Simulation summary

Within HISS, Si2CN4 (space group Aea2) (+2.4% uniaxial strain along [100], other dimensions held) is found to have a calculated smallest valence-to-conduction band gap at the same k-point of 6.678 eV, a strain energy per atom of 5.142 meV per atom and a longitudinal stress in uniaxial tension (+) or compression (−) of 5.297 GPa.
Within r2SCAN+rVV10, C54 titanium disilicide (+1.6% biaxial strain in the (100) plane) is found to have a DOS within ~0.2 eV of EF of 0.356 states/eV per atom, a strain energy per atom of 7.926 meV per atom and a mean in-plane stress σ∥ (positive = tensile) of 5.776 GPa.
Within DFT (PBEsol), CaMn2P2 (space group P-3m1, #164) (-0.75% uniaxial strain along [0001]) is found to have a softest optical mode frequency at q = 0 (negative if unstable) of 156.7 cm-1.
CeAu2Mg (space group Fm-3m) was studied in DFT-LDA (remark: doubtful: the average over energy may be far from the value at the Fermi level itself, and can even change the other way), where its DOS within ~0.2 eV of EF equals 2.205 states/eV per atom.
Within PET-OMAD-S (machine-learned potential), YRuIr (space group Imma, #74) (+1.5% biaxial strain in the (001) plane) (remark: without LO-TO splitting) is found to have a highest-frequency Γ mode without LO–TO splitting of 236 cm-1.
Within DFT (PBEsol), Ba2AlNbO6 (barium aluminum niobate) (space group P4/mmm, #123) (remark: doubtful) is found to have an electron band mass of 0.41 m₀.
Within DFT (PBEsol), CuAgHgSnSe2Te2 (space group C2) (+0.8% biaxial strain in the (010) plane) is found to have a softest optical mode frequency at q = 0 (negative if unstable) of 23.99 cm-1.
Within DFT (PBEsol), GaAl2PAs2 (space group I-4m2, #119) is found to have a reciprocal of the direction-averaged inverse hole effective mass of 0.227 m₀, a Voigt–Reuss–Hill shear modulus of 42.71 GPa, a Young's modulus (Voigt–Reuss–Hill average) of 107.9 GPa, a C11 of 141.8 GPa and a C12 of 30.58 GPa.
Within GLLB-SC, Cs2Cu2Cl2IBr (space group Amm2, #38) is found to have a calculated energy band gap of 3.83 eV.
Within HSE06 hybrid DFT, Pb5SnS6 (space group C2/m, #12) is found to have a calculated energy band gap of 0.60 eV.
Within DFT (PBEsol), CaSnTe2 (space group P4/mmm, #123) is found to have a V/N of 31.3 Å^3/atom.
MgZn4Te4Se (space group I-4, #82) was studied in DFT-LDA, where its electron band mass equals 0.09 m₀.